Computed values

RuSi (Pm-3m), C trapped at a vacancy of Si, C next to 1 Si and 4 Ru, including the vacancy's formation, C taken from diamond, removed Si referred to the pure element by PBEsol on rescaled r²SCAN geometries (remark: not checked against measurements) → dissolution energy neglecting zero-point vibrations 3.36 eV
TaC (Fm-3m), Au on Ta's site, rich limits set by the pure elements or spontaneous vacancies, ignoring other compounds by PBEsol on r²SCAN geometries (remark: not checked against measurements) → heat of solution of bulk gold at the Ta-rich limit 5.98 eV, heat of solution of bulk gold at the C-rich limit 5.55 eV
Rh (rhodium) (Fm-3m), C interstitial defect, lowest-energy site, C coordinated by 6 Rh, relative to C in diamond by r2SCAN (remark: this method missed its lab check on heats of solution) → dissolution energy neglecting zero-point vibrations 0.98 eV
WSi2 (tungsten disilicide) (I4/mmm), Mo interstitial defect by RPBE on r²SCAN geometries (remark: not checked against measurements; may not be converged with the cell's size) → E_sol(Mo) vs. bulk Mo 7.64 eV
IrSi (iridium monosilicide) (Pnma), C bound to the Ir vacancy, C coordinated by 3 Si and 1 Ir, vacancy formation energy included, C referenced to diamond and removed Ir to elemental Ir by r²SCAN+rVV10 on rescaled r²SCAN geometries (remark: not checked against measurements) → dissolution energy neglecting zero-point vibrations 3.93 eV
Cu (copper) (Fm-3m), S interstitial defect, most favorable site, S 6-fold coordinated to Cu, μ_S referenced to H2S consumed and H2 formed by PBEsol on rescaled r²SCAN geometries (remark: not checked against measurements) → dissolution energy neglecting zero-point vibrations 2.86 eV, solution energy with zero-point vibrational energy (ZPVE) evaluated at the r2SCAN level 2.79 eV
P-doped silica glass (PSG, atomic P/Si = 1/8, Si32P4O74 supercell), one CH4 molecule, most stable location in one simulation box, center-to-nearest-atom distance in undisturbed glass: 3.07 Å, shortest contact: H···O 2.73 Å by rev-vdW-DF2 on r²SCAN+rVV10 geometries (remark: not checked against measurements; the glass is a bond-switching model) → binding energy of the dissolved species in the host (free gas as zero, negative if bound) -0.27 eV
excess Rh atom in non-crystalline Ni55W45, largest interstitial voids as initial sites, relaxed, arithmetic mean over sites by r2SCAN (remark: not checked against measurements; a learned potential made the glass) → insertion energy relative to bulk Rh -0.27 eV
excess Ag atom in non-crystalline SiO2, +2 charge state, Fermi level at the middle of the gap, averaged over supercells using the most stable site in each by PBEsol on r²SCAN geometries (remark: not checked against measurements; a learned potential made the glass; charge or spin leaves the guest in some cells; an electronic state is unsure) → insertion energy relative to bulk Ag 5.67 eV, E_sol (ref. free Ag atom) 2.59 eV
TiSi (Pnma), interstitial C, most stable site, C next to 2 Si and 4 Ti, C taken from CH4 with release of H2 by r2SCAN (remark: not checked against measurements) → dissolution energy neglecting zero-point vibrations 3.00 eV, E_sol (with ZPE) 2.44 eV
TiAl3 (I4/mmm), Li on Ti's site by RPBE on r²SCAN geometries (remark: not checked against measurements) → heat of solution of lithium (references: bulk Li and bulk Ti) 1.47 eV
Hf (hafnium) (P63/mmc), N–vacancy complex, N neighboring 5 Hf, incl. vacancy formation, μ_N from N2(g) by PBEsol on rescaled r²SCAN geometries (remark: not checked against measurements; a site further from the vacancy may bind it more) → dissolution energy neglecting zero-point vibrations -1.24 eV, solution energy with zero-point vibrational energy (ZPVE) evaluated at the r2SCAN level -1.23 eV
amorphous SiO2 (OH/Si = 1/6, modeled as Si36O75H6), one CO2 molecule, most stable location in one simulation box, center-to-nearest-atom distance in undisturbed glass: 2.92 Å, shortest contact: O···H 2.23 Å by r²SCAN on r²SCAN+rVV10 geometries (remark: not checked against measurements; the glass is a bond-switching model) → binding energy of the dissolved species in the host (free gas as zero, negative if bound) -0.30 eV
Ti (titanium) (P63/mmc), H interstitial defect, minimum-energy configuration, H uptake from H2 gas by r²SCAN+rVV10 on rescaled r²SCAN geometries → dissolution energy neglecting zero-point vibrations -0.56 eV, solution energy with zero-point vibrational energy (ZPVE) evaluated at the r2SCAN level -0.52 eV
Ti2AlC (P63/mmc), H bound to the Al vacancy, H coordinated by 3 Ti, vacancy formation energy included, H referenced to H2 gas and removed Al to elemental Al by r2SCAN (remark: not checked against measurements) → dissolution energy neglecting zero-point vibrations 2.02 eV, E_sol (with ZPE) 2.08 eV
extra copper atom in amorphous hydrogenated silicon carbide (a-SiC:H) with H content of 42%, -1 charge state, Fermi level at the middle of the gap, averaged over supercells using the most stable site in each by HSE06 on r²SCAN geometries (remark: not checked against measurements; the glass is a bond-switching model) → E_sol (ref. free Cu atom) -1.19 eV
Ta (tantalum) (Im-3m), substitutional Al dopant by r2SCAN (remark: not checked against measurements) → E_sol(Al) vs. bulk Al -0.45 eV
excess K atom in non-crystalline InGaZnO4, +1 charge state, Fermi level at the middle of the gap, averaged over supercells using the most stable site in each by r2SCAN (remark: not checked against measurements; a learned potential made the glass) → insertion energy relative to bulk K -2.64 eV, E_sol (ref. free K atom) -3.49 eV
NbC (niobium carbide) (Fm-3m), Ru interstitial defect by r2SCAN (remark: not checked against measurements) → E_sol(Ru) vs. bulk Ru 7.62 eV
excess Al atom in non-crystalline SrTiO3, +3 charge state, Fermi level at the middle of the gap, averaged over supercells using the most stable site in each by r2SCAN (remark: not checked against measurements; a learned potential made the glass) → insertion energy relative to bulk Al -4.26 eV, E_sol (ref. free Al atom) -7.85 eV
excess Zn atom in non-crystalline Al2O3, +2 charge state, Fermi level at the middle of the gap, averaged over supercells using the most stable site in each by PBEsol on r²SCAN geometries (remark: not checked against measurements; a learned potential made the glass) → insertion energy relative to bulk Zn 0.54 eV, E_sol (ref. free Zn atom) -1.04 eV
an extra Zn atom in hydrogenated amorphous silicon carbonitride (SiCN:H) with 21% H, charge +1, Fermi level at mid-gap, mean over cells' lowest sites by HSE06 on r²SCAN geometries (remark: not checked against measurements; the glass is a bond-switching model; the guest binds to a flaw of the glass in some cells; charge or spin leaves the guest in some cells) → E_sol (ref. free Zn atom) -0.30 eV
excess Cu atom in non-crystalline As2Se3, +1 charge state, Fermi level at the middle of the gap, averaged over supercells using the most stable site in each by DD-PBE0 on r²SCAN geometries (remark: not checked against measurements; a learned potential made the glass; the guest binds to a flaw of the glass in some cells) → E_sol (ref. free Cu atom) -3.35 eV
Ti2N (P42/mnm), Au on Ti's site, rich limits set by the pure elements or spontaneous vacancies, ignoring other compounds by RPBE on r²SCAN geometries (remark: not checked against measurements) → heat of solution of bulk gold at the Ti-rich limit 3.78 eV, heat of solution of bulk gold at the N-rich limit 2.00 eV